First-principles data

Calculations on an O atom (neighbours Ga at 2.07 Å (which has 6 O), In at 2.11 Å (6 O), In at 2.14 Å (6 O), In at 2.42 Å (7 O); 3.67 Å from the defect) at an O vacancy (charge +2; the missing O was bonded to 2 In and 2 Ga; nearest metals In at 1.8 Å, Ga at 2.1 Å, In at 2.2 Å, Ga at 2.6 Å and Ga at 3.4 Å) in amorphous In-Ga oxide (In:Ga = 2:1) with DFT-r2SCAN (remark: not checked against measurements; a learned potential made the glass; includes a lasting rearrangement of the glass; without the cell's charged background, about 0.2 eV higher per unit of positive charge; with the core hole its sign may differ) yield an initial-state O 1s binding-energy shift (relative to its element's mean in the defect-free film) of -0.85 eV and an initial-state O 1s binding-energy shift (relative to the same atom without the defect) of -0.62 eV.